r2SCAN predicts that ErPdGe in Imm2 has a shear modulus of 51.0 GPa, a Young's modulus of 133 GPa, a Poisson ratio of 0.30, a density of 10.1 g/cm³, a hydrostatic bulk modulus of 110 GPa and a universal anisotropy index of 0.23.

r2SCAN predicts that Sc2TaWC4 in P2/m has a shear modulus of 199 GPa, a Young's modulus of 474 GPa, a Poisson ratio of 0.19, a density of 9.17 g/cm³, a hydrostatic bulk modulus of 258 GPa and a universal anisotropy index of 0.05.